{"compound": "CH3C(CH3)O adsorbed on Mo(110)", "method": "rev-vdW-DF2", "remark": "this method missed its lab check on binding energies", "G_ads (harmonic), 10 Pa, 200 °C [eV]": -0.54, "G_ads (harmonic), 10 Pa, 300 °C [eV]": -0.26, "G_ads (harmonic), 10 Pa, 400 °C [eV]": 0.02}